Simulation summary

r²SCAN+rVV10 gives C15H9NO4 (space group P-1) a main component Vzz of the EFG tensor at N of -2.36 ×10²¹ V/m², an asymmetry parameter of the electric field gradient at N of 0.23, a N quadrupolar coupling constant CQ (absolute value) of 1.17 MHz and a frequency of the uppermost N NQR line of 0.942 MHz.

r²SCAN gives Y2Ga2Al (space group P4/mbm) a lightness in the CIE L*a*b* color space of 75, an a* (CIELAB colour) of 1, a CIELAB b* of -4 and a metric chroma C*ab of 4.

r²SCAN+U gives CoPuO4 (space group Cmmm) a nearest-neighbour Pu–O distance of 1.91 angstrom and a nearest-neighbour Co–O distance of 1.95 angstrom.

r²SCAN+rVV10 predicts that Cs3Sn4Cl12 (space group Im-3m) has a magnetic moment of 0.00 Bohr magnetons per atom.